Task: estimate the AM05 result for the neutral lanthanum self-interstitial (La<sub>i</sub>) in La<sub>2</sub>Pt<sub>3</sub>Zn<sub>2</sub> (P2<sub>1</sub>/m, No. 11) (28-atom cell).
Answer: N(E) within ~0.4 eV of E<sub>F</sub> 0.527 states/eV per atom

Q: What does PBEsol give for a neutral germanium-on-tungsten antisite (Ge<sub>W</sub>) (next to 3 Ge and 7 Si) in W<sub>3</sub>GeSi<sub>5</sub> (Fmm2, No. 42) (27-atom cell)?
A: The N(E) within ~0.4 eV of E<sub>F</sub> is 0.232 states/eV per atom.

Task: estimate the OFR2 result for aluminum-site gold (Au<sub>Al</sub>) (site 1 of 2) in D022 TaAl<sub>3</sub> (1 in 27).
Answer: N(E) within ~0.4 eV of E<sub>F</sub> 0.245 states/eV per atom

Task: estimate the r²SCAN result for a neutral interstitial boron atom (B<sub>i</sub>) in NiSb<sub>2</sub> (Pa-3, No. 205) (24-atom cell).
Answer: N(E) within ~0.4 eV of E<sub>F</sub> 0.353 states/eV per atom

Q: What does r²SCAN give for YNi<sub>4</sub>In (F-43m, No. 216)?
A: The N(E) within ~0.4 eV of E<sub>F</sub> is 0.746 states/eV per atom.

Q: What does PBEsol give for a neutral Ni-on-Hf antisite (14-fold site) in HfPdNiAl (P-6m2) (32-atom cell)?
A: The N(E) within ~0.4 eV of E<sub>F</sub> is 0.577 states/eV per atom.

Task: estimate the r2SCAN+rVV10 result for gallium-site zinc (Zn<sub>Ga</sub>) in Zr<sub>5</sub>Co<sub>2</sub>Ga (I4/mcm, No. 140) (1 in 4).
Answer: N(E) within ~0.4 eV of E<sub>F</sub> 1.009 states/eV per atom

Q: What does HSE06 give for a neutral vacancy on the antimony sublattice (V<sub>Sb</sub>) in Au<sub>3</sub>Sb<sub>2</sub> (P2<sub>1</sub>/c, No. 14) (30-atom cell)?
A: The N(E) within ~0.4 eV of E<sub>F</sub> is 0.322 states/eV per atom.

Task: estimate the PBEsol result for Pt<sub>5</sub>Se<sub>3</sub>S (P1, No. 1).
Answer: N(E) within ~0.4 eV of E<sub>F</sub> 0.323 states/eV per atom and energy of mixing ΔE<sub>mix</sub> (reference states: Pt<sub>5</sub>Se<sub>4</sub> and Pt<sub>5</sub>S<sub>4</sub>, both in space group P21/c) 4.239 meV per atom

Q: What does PBEsol give for Sc<sub>4</sub>Au<sub>2</sub>AgGa (R-3m, No. 166)?
A: The N(E) within ~0.4 eV of E<sub>F</sub> is 0.867 states/eV per atom.

Q: What does r²SCAN give for indium-site tin (Sn<sub>In</sub>) (site 2 of 2) in In<sub>3</sub>AlAs<sub>4</sub> (R-3m, No. 166) (1 in 12)?
A: The N(E) within ~0.4 eV of E<sub>F</sub> is 0.423 states/eV per atom.

Task: estimate the HSE06 result for a neutral vacancy on the platinum sublattice (V<sub>Pt</sub>) (site 2 of 5) in MnPt<sub>14</sub>Pd (P4/mmm, No. 123) (32-atom cell).
Answer: N(E) within ~0.4 eV of E<sub>F</sub> 0.680 states/eV per atom, electron spin polarization in an energy window around E<sub>F</sub> -19.62 % and maximum local spin moment 4.361 μ_B

Task: estimate the PBEsol result for SnPb<sub>4</sub>Si (Cm, No. 8).
Answer: N(E) within ~0.4 eV of E<sub>F</sub> 0.237 states/eV per atom

Task: estimate the vdW-DF-C09 result for a neutral Au vacancy (9-fold site) in BaAu3Si (I4mm) (25-atom cell).
Answer: N(E) within ~0.4 eV of E<sub>F</sub> 0.381 states/eV per atom

Task: estimate the AM05 result for a neutral La vacancy in LaPd4Ag2 (I4/mmm) (28-atom cell) (remark: doubtful: the average over energy may be far from the value at the Fermi level itself, and can even change the other way).
Answer: N(E) within ~0.4 eV of E<sub>F</sub> 0.549 states/eV per atom

Q: What does TM give for Nb2WSe2Te4 (P3m1)?
A: The N(E) within ~0.4 eV of E<sub>F</sub> is 0.626 states/eV per atom.

Q: What does PBEsol give for YHf<sub>5</sub>In<sub>8</sub> (P4/mbm, No. 127) (far pair)?
A: The N(E) within ~0.4 eV of E<sub>F</sub> is 0.642 states/eV per atom.

Task: estimate the LDA result for W2Re2SSe7 (P1).
Answer: N(E) within ~0.4 eV of E<sub>F</sub> 0.387 states/eV per atom

Q: What does LDA give for HfBi<sub>3</sub> (Cmcm, No. 63)?
A: The N(E) within ~0.4 eV of E<sub>F</sub> is 0.572 states/eV per atom.

Q: What does MVS give for the neutral antimony self-interstitial (Sb<sub>i</sub>) in La<sub>5</sub>PSb<sub>4</sub> (I4/mmm, No. 139) (30-atom cell)?
A: The N(E) within ~0.4 eV of E<sub>F</sub> is 0.257 states/eV per atom.

Task: estimate the HISS+SOC result for germanium-site silicon (Si<sub>Ge</sub>) in Y<sub>3</sub>NiAl<sub>3</sub>Ge<sub>2</sub> (P31m, No. 157) (1 in 6).
Answer: N(E) within ~0.4 eV of E<sub>F</sub> 0.356 states/eV per atom

Task: estimate the PBEsol result for a V_O^× center (site 4 of 4) in NbWTi2O8 (Cmm2) (24-atom simulation cell).
Answer: N(E) within ~0.4 eV of E<sub>F</sub> 0.406 states/eV per atom

Q: What does HISS give for DyRu3B2 (P6/mmm, no. 191)?
A: The N(E) within ~0.4 eV of E<sub>F</sub> is 0.303 states/eV per atom, the electron spin polarization in an energy window around E<sub>F</sub> is 17.69 % and the maximum local spin moment is 5.180 μ_B.

Q: What does PBEsol give for Ta<sub>8</sub>CrMo<sub>11</sub>C<sub>8</sub>N<sub>12</sub> (P3m1, No. 156)?
A: The N(E) within ~0.4 eV of E<sub>F</sub> is 0.246 states/eV per atom.